Computed values

compound & space group & case & theory & remark & maximum zone-center phonon frequency (no LO-TO splitting) [cm-1] \\
\hline
Ga₅P₃As₂ & Cm & under 2 GPa pressure & PBEsol & without LO-TO splitting & 379 \\
LaScGa₂ & P4/mmm & under uniaxial strain of -0.5% in the [001] direction & HSE06 & without LO-TO splitting & 205 \\
La₆N₂Se₃S & C2 & - & PET-OMat-S (machine-learned potential) & without LO-TO splitting & 278 \\
KCaScF₆ & P-6 & - & HSE06 & without LO-TO splitting & 436 \\
Hf3ZrNb2N6 & P-6m2 & - & PBEsol & without LO-TO splitting & 660 \\
2H-barium nickelate & - & under uniaxial strain of -1% in the [0001] direction & r2SCAN & without LO-TO splitting & 658 \\
TiCu₂Ir & Fm-3m & - & PET-OMat-S (machine-learned potential) & without LO-TO splitting & 216 \\
SrAu₂Zn & R-3m & in the SrRh₂Zn lattice & SevenNet-l3i5 (machine-learned potential) & without LO-TO splitting & 180 \\
L12 PdCu₃ & Pm-3m & - & HSE06 & without LO-TO splitting & 227 \\
LaScInN3 & Imm2 & - & PBEsol & without LO-TO splitting & 491 \\
CoPdSi₂ & Pmc2₁ & - & PBEsol & without LO-TO splitting & 426 \\
BaLaPd₂As₂ & P-3m1 & - & PBEsol & without LO-TO splitting & 217 \\